Ag2ZnSnTe4 (I-4), Al on Sn's site
functional: DFT-HSE06
transition level above valence band (0/-1): 0.04 eV
transition level below conduction band (0/-1): 0.84 eV

Ba3NiTa2O9(0001) (P-3m1, No. 164), terminated by half a plane of Ni over Ba
functional: r2SCAN+U
moment within spheres of topmost atoms (Ni): 1.51 μB